## PbSiGeSn [#25]
PET-OMAD-S (machine-learned potential) results
energy of mixing from Si2GeSn and Pb2GeSn in the Pmm2 structure: 83.56 meV/atom